Calculated properties

Formula, Space group, Functional, Remark, Energy of mixing from NbSnS3Se and NbSnTe3Se in the Pm structure [meV/atom]
NbSnTe₂SSe, #6, rev-vdW-DF2, doubtful: it includes the strain energy of another functional's geometry, 8.345